DFT results

With r2SCAN meta-GGA, we obtain for tetragonal YTaO₄ (P4̄m2) (remark: doubtful) an electron effective mass m* of 0.73 m₀. With DFT (PBE), we obtain for andalusite (Al₂SiO₅) (under biaxial strain of -2.25% in the (001) plane, other dimensions fixed) an electron effective mass m* of 0.45 m₀. Calculations on tetragonal HfWO₅ (I4mm) (constrained to the TiWO₅ lattice) with DFT (PBE) yield an electron effective mass m* of 0.44 m₀. Calculations on monoclinic Pb₄Cd₄S₇Se (Cm) with DFT (PBEsol) yield an electron effective mass m* of 0.70 m₀. With PBE+D3(BJ), we obtain for trigonal SnPtS₄ (P3̄m1) (+2.25% isotropic strain within the (0001) plane) an electron effective mass m* of 0.39 m₀. Calculations on trigonal CdZnSSe (P3m1) (constrained to the HgZnSSe lattice) with DFT (PBEsol) yield an electron effective mass m* of 0.10 m₀. Calculations on cubic Sb₂O₃ (Fd3̄m) (under biaxial strain of +1% in the (001) plane, other dimensions fixed) with DFT-LDA yield an electron effective mass m* of 0.81 m₀. With PBE+D3, we obtain for GeSi5N8 (I-4) an electron effective mass m* of 0.80 m₀. Calculations on trigonal MgCdHgSe₃ (P3m1) with DFT (PBEsol) (remark: doubtful: the gap is so narrow that the bands may be inverted) yield an electron effective mass m* of 0.03 m₀. Calculations on trigonal CaZn₅O₆ (P3m1) with r2SCAN meta-GGA yield an electron effective mass m* of 0.24 m₀. With DFT (PBEsol), we obtain for trigonal LaScO₃ (P3m1) an electron effective mass m* of 1.01 m₀. With DFT (PBE), we obtain for Li2TaNbO6 (R-3) (at 12 GPa) an electron effective mass m* of 0.66 m₀. Calculations on HfGeSi2O8 (P3m1) (at 3 GPa) with DFT (PBEsol) yield an electron effective mass m* of 0.63 m₀. Calculations on β-Ge₃N₄ (P6₃/m) (+2.4% isotropic strain within the (0001) plane) with WC yield an electron effective mass m* of 0.20 m₀. Calculations on Cu3NbTe2S2 (Cmm2) (on the lattice of Cu3NbSe2S2) with rSCAN (remark: doubtful) yield an electron effective mass m* of 0.95 m₀. With DFT (PBE), we obtain for rhombohedral Li₂SbPO₆ (R3̄) an electron effective mass m* of 0.63 m₀.